Simulation summary

1L-Bi2Se3 contacted by titanium(10-10) was studied in r2SCAN+rVV10 with HSE06 band edges (remark: the sheet didn't stay whole; this method failed a lab check: a barrier's change between two contacts, against spectra), where its electron Schottky barrier equals -0.444 eV.
lithium tantalate (11−20) covered by gallium(010) was studied in r2SCAN+rVV10 with HSE06 band edges, where its electron Schottky barrier equals 0.97 eV.
1L-Bi2Te3 contacted by silver(111) was studied in r2SCAN+rVV10 with HSE06 band edges (remark: this method failed a lab check: a barrier's change between two contacts, against spectra), where its electron Schottky barrier equals -0.968 eV and its hole Schottky barrier equals 1.406 eV.
monolayer PbI2 on Au(110) was studied in r2SCAN+rVV10 with HSE06 band edges (remark: this method failed a lab check: a barrier's change between two contacts, against spectra), where its electron Schottky barrier equals 0.086 eV.
Within r2SCAN with hybrid band edges, 1L-MoSe2 with an a-Al0.8Ga0.2O1.5 overlayer (remark: a learned potential made the glass; this method failed its lab check) is found to have a conduction band offset (CBO, Al0.8Ga0.2O1.5 relative to MoSe2) of 0.948 eV.
AlGaAs2 with an a-Ti0.7Y0.3O1.85 overlayer was studied in r2SCAN with hybrid band edges (remark: a learned potential made the glass; this method failed its lab check), where its conduction band offset (CBO, Ti0.7Y0.3O1.85 relative to AlGaAs2) equals 0.266 eV.
1L-Bi2Te3 contacted by ruthenium(0001) was studied in r2SCAN+rVV10 with HSE06 band edges (remark: the sheet didn't stay whole; this method failed a lab check: a barrier's change between two contacts, against spectra), where its electron Schottky barrier equals -0.724 eV and its hole Schottky barrier equals 1.162 eV.
Within r2SCAN+rVV10 with HSE06 band edges, 1L-Bi2Te3 contacted by 1T-TaS2 (remark: this method failed a lab check: a barrier's change between two contacts, against spectra) is found to have an electron Schottky barrier of -0.058 eV and a hole Schottky barrier of 0.496 eV.
Within r2SCAN+rVV10 with HSE06 band edges, 1L-BiOI contacted by zirconium silicon selenide (remark: this method failed a lab check: a barrier's change between two contacts, against spectra) is found to have an electron Schottky barrier of 0.016 eV.
Ag(111) on LiAlO2(100) (γ-LiAlO2 structure) was studied in r2SCAN+rVV10 with HSE06 band edges, where its electron Schottky barrier equals 3.16 eV.
monolayer Bi2Se3 on Zn(0001) was studied in r2SCAN+rVV10 with HSE06 band edges (remark: this method failed a lab check: a barrier's change between two contacts, against spectra), where its electron Schottky barrier equals -0.84 eV.
a tungsten(100) (Im-3m) contact to tetragonal lead chlorofluoride (001) was studied in r2SCAN+rVV10 with HSE06 band edges (remark: this method failed a lab check: a barrier's change between two metals on one substrate), where its electron Schottky barrier equals 1.22 eV.